1. adatom of Au on free-standing monolayer WS2 (2H) under 2% biaxial compression: dielectric-dependent range-separated hybrid r2SCAN favoured charge state q for EF in the middle of the gap 0.00 e, largest stable q (signed) 1 e, lower end of the range of stable charges -1 e
2. intralayer interstitial N in free-standing monolayer MoS2 (2H phase): HSE06 favoured charge state q for EF in the middle of the gap 0.00 e, largest stable q (signed) 1 e, lower end of the range of stable charges -1 e
3. Sn on Se's site in free-standing monolayer 2H-WSe2: r2SCAN+rVV10 favoured charge state q for EF in the middle of the gap 0.00 e
4. freestanding monolayer h-BN with P substituted at the B site: dielectric-dependent range-separated hybrid r2SCAN favoured charge state q for EF in the middle of the gap 0.00 e, largest stable q (signed) 1 e, lower end of the range of stable charges 0.00 e
5. an adatom of Bi on free-standing monolayer 2H-MoTe2: r2SCAN+rVV10 favoured charge state q for EF in the middle of the gap 0.00 e
6. substitutional vanadium at the Mo site with an adjacent H adatom in free-standing monolayer 2H-MoSe2: HSE06 favoured charge state q for EF in the middle of the gap 0.00 e, largest stable q (signed) 0.00 e, lower end of the range of stable charges -1 e